Computed values

derived from diffusion Monte Carlo on cohesion (with LDA's fixed nodes) and from the RPA on formation and cohesion (on r²SCAN's orbitals) predicts that Sb(BF₄)F₄ (#63) has a RPA underestimate of E_coh of 0.29 eV atom⁻¹.